1. CH3CHOH on F/Ru(0001) at an F precoverage of 11.8 atoms/nm², cell cross-section 1.02 nm^2: rev-vdW-DF2 (remark: this method missed its lab check on clean surfaces; includes a transfer of charge that depends on the cell, and is probably overstated; it binds differently on the clean surface) adsorption energy difference from the bare surface (positive if weaker) -0.66 eV